Simulation summary

In2 N1 P1 (space group #115) by RPBE -> energy of mixing from InP and InN in the F-43m structure 143.6 meV/atom